Simulation summary

Formula, Functional, Remark, "ΔG_ads (harmonic approximation, 200 °C, 10 Pa) [eV]", "ΔG_ads (harmonic approximation, 300 °C, 10 Pa) [eV]", "ΔG_ads (harmonic approximation, 400 °C, 10 Pa) [eV]"
AlH2(EtCp) adsorbed on Al-terminated NiAl(100), RPBE//rev-vdW-DF2, "the same calculation in rev-vdW-DF2 missed its lab check on binding energies; an adsorbate's ring lies on the surface, and has nearly left its metal", -0.27, 0.07, 0.41
BH3 adsorbed on the Rh(100) surface, optB88-vdW//rev-vdW-DF2, the same calculation in rev-vdW-DF2 missed its lab check on binding energies, -1.51, -1.27, -1.03